Simulation summary

the transition state of the gas-phase protolysis TaHCl4 + H2 → TaH2Cl3 + HCl (singlet path) was studied in ωB97X-D3(BJ), where its length of the Ta-Cl bond being cleaved equals 2.71 Å, its breaking-bond Ta-Cl MBO equals 0.44, its breaking H-H bond distance equals 1.28 Å, its Mayer bond-order index for the dissociating H-H bond equals 0.16, its length of the forming Ta–H bond equals 1.81 Å and its Mayer bond order (MBO) of the Ta–H bond being formed equals 0.75. the protonolysis reaction Ta(CH<sub>3</sub>)<sub>3</sub>(OH)Cl(g) + H<sub>2</sub>O(g) → Ta(CH<sub>3</sub>)<sub>3</sub>(OH)<sub>2</sub>(g) + HCl(g) was studied in ωB97X-D3(BJ), where its Ta–Cl bond distance (reacting bond, first reactant) equals 2.36 Å, its Mayer bond order of the first reactant's reacting tantalum–chlorine bond equals 1.05, its Hirshfeld stockholder charge of the first reactant's tantalum atom equals 0.72 e, its length of the reacting H–O bond in the second reactant equals 0.96 Å and its MBO of the reacting H–O bond in reactant 2 equals 1.00.